Simulation summary

| Crystal | Functional | Crystal density [g/cm³] | Energy above the lowest-energy combination of other phases [meV per atom] | Cohesive energy (E_coh) [eV atom⁻¹] |
|---|---|---|---|---|
| Nowotny–Juza lithium zinc phosphide | DFT-r2SCAN | 3.77 | 139 | 2.66 |